Calculated properties

With r²SCAN, we obtain for a rhombohedral Sn<sub>2</sub>K<sub>2</sub>O<sub>3</sub>(01-12) slab in R-3m, #166 (Sn<sub>2</sub>O<sub>2</sub>-terminated, with K<sub>2</sub>O beneath, from the bulk band edges) an EA of 2.22 eV. Calculations on a LaNiO<sub>4</sub>(0 1 1) slab in P-1, #2 (O-terminated, with O beneath, from the bulk band edges) with HSE06 yield an EA of 5.18 eV.